Simulation summary

[EAM (force field)] face-centered cubic Ag, biaxially strained by -0.75% in the (110) plane: energy difference ΔE with respect to the unstrained lattice = 1.072 meV atom⁻¹, avg. in-plane stress (+ = tension) = -1.347 GPa
[EAM (force field)] orthorhombic FeNi4Pt (space group Cmmm), biaxially strained by +3% in the (100) plane: energy difference ΔE with respect to the unstrained lattice = 8.447 meV atom⁻¹, avg. in-plane stress (+ = tension) = 3.456 GPa
[PET-OMat-S (machine-learned potential)] cubic CdS (space group F-43m), +2% [110] uniaxial strain: energy difference ΔE with respect to the unstrained lattice = 1.672 meV atom⁻¹, applied uniaxial stress (σ > 0 for tension) = 0.997 GPa
[Stillinger-Weber (force field)] rhombohedral Cd5Hg2Te7 (space group R3m), biaxially strained by +1.5% in the (0001) plane: energy difference ΔE with respect to the unstrained lattice = 3.625 meV atom⁻¹, avg. in-plane stress (+ = tension) = 1.123 GPa
[DFT-LDA] Au (space group Fm-3m), +1.2% uniaxial strain along [110] (remark: doubtful: the k-mesh, or the interpolation on it, may be too coarse): energy difference ΔE with respect to the unstrained lattice = -0.213 meV atom⁻¹, applied uniaxial stress (σ > 0 for tension) = 0.142 GPa
[PET-OMat-S (machine-learned potential)] orthorhombic Ga5NiPdSr (space group Imm2), +2.25% shear, axes [100] and [001]: energy difference ΔE with respect to the unstrained lattice = 0.860 meV atom⁻¹, tangential stress = 0.664 GPa
[PET-OMat-S+D3(BJ) (machine-learned potential)] trigonal Pt3Si3Ti2Zr (space group P3m1), biaxially strained by -2% in the (0001) plane: energy difference ΔE with respect to the unstrained lattice = 13.52 meV atom⁻¹, avg. in-plane stress (+ = tension) = -6.337 GPa
[PET-OMat-S (machine-learned potential)] orthorhombic Al2As3In3Sb2 (space group Imm2), +3% biaxial (010) strain at constant perpendicular cell length: energy difference ΔE with respect to the unstrained lattice = 17.72 meV atom⁻¹, avg. in-plane stress (+ = tension) = 3.008 GPa
[MACE-MPA-0 (machine-learned potential)] orthorhombic Hf2N3W2 (space group Imm2), -3% biaxial (010) strain at constant perpendicular cell length: energy difference ΔE with respect to the unstrained lattice = 48.07 meV atom⁻¹, avg. in-plane stress (+ = tension) = -23.77 GPa
[N12] Au2CuAgIn4Te8 (space group Amm2), +2% biaxial strain in the (001) plane: energy difference ΔE with respect to the unstrained lattice = 3.293 meV atom⁻¹, avg. in-plane stress (+ = tension) = 0.854 GPa
[r2SCAN meta-GGA] α-Cr2Ti, +2.4% [111] uniaxial strain: energy difference ΔE with respect to the unstrained lattice = 5.153 meV atom⁻¹, applied uniaxial stress (σ > 0 for tension) = 5.405 GPa
[DFT (PBEsol)] monoclinic Ga2Hf3Ni4Sb2Zr (space group C2), +1.2% [001] uniaxial strain: energy difference ΔE with respect to the unstrained lattice = 1.605 meV atom⁻¹, applied uniaxial stress (σ > 0 for tension) = 2.532 GPa
[r2SCAN meta-GGA] orthorhombic NiO4Zn2 (space group Imma), biaxially strained by -1.5% in the (010) plane: energy difference ΔE with respect to the unstrained lattice = 4.675 meV atom⁻¹, avg. in-plane stress (+ = tension) = -4.758 GPa
[MACE-MPA-0 (machine-learned potential)] orthorhombic Mo4W3 (space group Fmm2), -1.6% [001] uniaxial strain: energy difference ΔE with respect to the unstrained lattice = 4.435 meV atom⁻¹, applied uniaxial stress (σ > 0 for tension) = -5.642 GPa
[DFT (PBEsol)] orthorhombic Pb6S2SeTe3 (space group Pmmm), +1.5% biaxial (001) strain at constant perpendicular cell length: energy difference ΔE with respect to the unstrained lattice = 4.593 meV atom⁻¹, avg. in-plane stress (+ = tension) = 1.533 GPa
[MACE-MPA-0 (machine-learned potential)] tetragonal Al4Co3Cu (space group P4/mmm), +1.2% [100] uniaxial strain: energy difference ΔE with respect to the unstrained lattice = 0.864 meV atom⁻¹, applied uniaxial stress (σ > 0 for tension) = 1.906 GPa
[PET-MAD-S 1.6 (machine-learned potential)] SnGeCSi5 (space group P222), -1.5% uniaxial strain along [001]: energy difference ΔE with respect to the unstrained lattice = 1.386 meV atom⁻¹, applied uniaxial stress (σ > 0 for tension) = -1.509 GPa
[PET-OMat-S (machine-learned potential)] tetragonal Ga2In (space group I4/mmm), biaxially strained by +3% in the (001) plane: energy difference ΔE with respect to the unstrained lattice = 5.443 meV atom⁻¹, avg. in-plane stress (+ = tension) = 1.299 GPa
[PET-OMat-S (machine-learned potential)] tetragonal Cu4Ti3 (space group I4/mmm), biaxially strained by +1.2% in the (001) plane: energy difference ΔE with respect to the unstrained lattice = 2.540 meV atom⁻¹, avg. in-plane stress (+ = tension) = 2.410 GPa
[Stillinger-Weber (force field)] monoclinic Cd3Hg2Se2Te3 (space group Cm), biaxially strained by +0.8% in the (001) plane: energy difference ΔE with respect to the unstrained lattice = 1.060 meV atom⁻¹, avg. in-plane stress (+ = tension) = 0.670 GPa
[MACE-MPA-0 (machine-learned potential)] rhombohedral AlAs4B3 (space group R3m), +2% [1-100] uniaxial strain: energy difference ΔE with respect to the unstrained lattice = 2.276 meV atom⁻¹, applied uniaxial stress (σ > 0 for tension) = 2.297 GPa
[rigid-ion Morse (force field)] orthorhombic Ba3O7Ti2 (space group Imm2), biaxially strained by -1% in the (010) plane (remark: doubtful): energy difference ΔE with respect to the unstrained lattice = 1.725 meV atom⁻¹, avg. in-plane stress (+ = tension) = -1.951 GPa
[PET-MAD-S 1.6 (machine-learned potential)] TiNbMo14 (space group Cmmm), +1.5% uniaxial strain along [001]: energy difference ΔE with respect to the unstrained lattice = 2.512 meV atom⁻¹, applied uniaxial stress (σ > 0 for tension) = 3.416 GPa
[DFT (PBEsol)] orthorhombic Cd2PbSTe2 (space group Imm2), +1.5% biaxial (001) strain at constant perpendicular cell length: energy difference ΔE with respect to the unstrained lattice = 3.814 meV atom⁻¹, avg. in-plane stress (+ = tension) = 1.197 GPa